crystal; space group; method; formation energy [eV/atom]
NaTl2RhCl6; Fm-3m, cubic; r2SCAN+rVV10; -1.29
Zr3MnFe8; R3m; r2SCAN; -0.17